sX-LDA predicts that a substitutional S impurity at the Se site (3-fold site) in a sheet of Bi$_2$Se$_2$Te (12.5% S) has a calculated widest gap in the density of states around E$_F$ of 1.201 eV and a calculated E$_{LUMO}$ − E$_{HOMO}$ of 1.201 eV.
r2SCAN+rVV10 gives a substitutional P impurity at the O site in Ni$_2$GeO$_4$ (Fd$\bar{3}$m) (1 in 32) a calculated widest gap in the density of states around E$_F$ of 0.703 eV and a calculated E$_{LUMO}$ − E$_{HOMO}$ of 0.000 eV.